DFT results

wurtzite-phase AlN(0001) layer between two palladium (110) contacts held at the same potential, 8 cation planes thick, fcc Pd strained to fit the film, abrupt single-domain model, planes counted from the interface that the polarization points away from by r2SCAN+rVV10 (remark: not checked against measurements) => out-of-plane polar cation–anion displacement δz in cation plane 1 0.51 Å, out-of-plane polar cation–anion displacement δz in cation plane 2 0.57 Å, out-of-plane polar cation–anion displacement δz in cation plane 3 0.57 Å, out-of-plane polar cation–anion displacement δz in cation plane 4 0.57 Å, out-of-plane polar cation–anion displacement δz in cation plane 5 0.57 Å, out-of-plane polar cation–anion displacement δz in cation plane 6 0.58 Å
a-SnZnO_x (Sn:Zn = 1:1) by r²SCAN (remark: a learned potential made the glass; not checked against measurements; sensitive to soft modes) => ionic part of the static dielectric constant 9.7
rhombohedral LiTaO3 [R3c], LiNbO3-type structure, in biaxial tension in (10-10), equal strains in the plane, free along its normal by PBEsol (remark: past the first instability in r2SCAN) => true stress averaged over the two in-plane directions at ε_biax = 6% 12.2 GPa, true stress averaged over the two in-plane directions at ε_biax = 8% 12.9 GPa, true stress averaged over the two in-plane directions at ε_biax = 9% 12.8 GPa, true stress averaged over the two in-plane directions at ε_biax = 10% 11.9 GPa
orthorhombic YRuB2 [Pnma], r2SCAN structure, axes b < a < c by HSE06 => specific Sharvin conductance, (111) plane 0.300 ×10¹⁵ S/m²
gaseous Rh(OAc), name: (acetato)rhodium by ωB97M-V//ωB97X-D3(BJ) (remark: not checked against measurements; a ground state's spin is unsure) => AEA 0.80 eV, anion vertical detachment energy 1.17 eV
SiO2 film on the Si(001) substrate, added F atom (bonded to 1 Si at 1.59 Å; at the interface) at a Si dangling bond (backed by two Si and one O) with added F (charge 0; 0.7 Å into the Si from the interface) in a stack by HSE06 ΔSCF (remark: atoms' shifts narrowly missed their lab check; one small model of the interface) => depth of the F 1s core level below the Si valence band maximum, calibrated using one measured XPS peak 685.25 eV
gas-phase dissociation B(OiPr)2 → B(OiPr) + OiPr by r2SCAN-D4//ωB97X-D3(BJ) (remark: not checked against measurements) => bond dissociation energy D_0 3.85 eV
Ca-Si co-doped wurtzite AlN with 16.7% Ca and 16.7% Si on the cation sites, (0001) film at -2% biaxial strain, one quasi-random Al32Ca8Si8N48 cell, single domain by r2SCAN+rVV10 (remark: this method missed its lab check; functionals disagree widely) => piezoelectric charge constant d33,f of a clamped film, perpendicular to the film plane 1.96 pm/V
hydroxylated monoclinic HfO2(-111), with 2.3 terminal OH and 2.3 bridging OH per nm², C atom (bonded to 2 H, N and C; one of 2 alike) of intact adsorbed trimethyl(pyrrolidino)silane, coverage 0.76 per nm² by HSE06 ΔSCF on r2SCAN+rVV10 geometries (remark: its lab check passed, but had no case like this) => EB(C 1s) (adsorbate-free surface E_vac = 0, calibrated to one experimental line) 290.72 eV
amorphous InGaZnO4 of low density (5.53 g/cm³), O atom (bonded to 2 In and 1 Zn at 1.87 to 2.13 Å), defect-free, quenched sample 2 by LAK on r2SCAN geometries (remark: such values missed their lab check; a learned potential made the glass) => ¹⁷O NMR quadrupolar coupling parameter C_Q 5.04 MHz
clean Si(001)-2×1, with one Ga atom in the nearest like top site that isn't bonded to the site, reaction GeH4(g) → GeH3* + H* (dissociative adsorption) at the two atoms of one dimer (bare Si and bare Si), 2.36 nm² cell by rev-vdW-DF2//r2SCAN+rVV10 (remark: not checked against measurements) => ΔE_ads before reaction (negative if bound) -0.40 eV, reaction energy with the separated reactants as the zero of energy, to the product -2.18 eV
otherwise H-saturated 4H-SiC(11-20), reaction BH2* → BH* + H* (decomposition of an adsorbed fragment; the group's H moves to a surface C atom that is bonded to its site) at two bonded surface atoms (Si-BH2 and bare C), 1.07 nm² cell by HSE06-D3(BJ)//r2SCAN+rVV10 (remark: not checked against measurements; other bonds change too; the initial surface has a lower form; the surface rearranged as it relaxed) => reaction energy ΔE -0.10 eV